DFT results

HSE06 on r2SCAN+rVV10 geometries run on wurtzite ZnO co-doped with Na (25% of cation sites) and Ga (25% of cation sites), zero stress, one Zn24Na12Ga12O48 SQS supercell, best unconstrained minimum-energy path found for switching 48 f.u. finished: calculated band gap (at the transition state) = 1.96 eV
HSE06 on r2SCAN+rVV10 geometries run on polar orthorhombic (Pca21) ZrO2 with Ti on 6.25% of the cation sites, (111) film at +3% biaxial strain, one quasi-random Zr30Ti2O64 cell, lowest unconstrained path found for polarization reversal in 32 formula units (remark: the polar phase is strongly distorted) finished: calculated band gap (at the transition state) = 4.98 eV